DFT-PBE predicts that TiSi₂O₆ (C2) (+1.5% biaxial strain in the (001) plane, other dimensions held) (remark: without LO-TO splitting) has a maximum zone-center phonon frequency (no LO-TO splitting) of 1095 cm^-1.

DFT-PBEsol gives Ni₂YB₂C (I4/mmm) an average volume per atom of 11 Å³ per atom.

DFT-PBE gives Lu₂O₂S (P-3m1) (on the lattice of La2O2S) (remark: doubtful) a direction-averaged hole mass mh (harmonic mean) of 1.107 m₀.

PET-MAD-S 1.6 (machine-learned potential) gives AlTi₃B₂ (P6₃/mmc) an incompressibility of 117 GPa.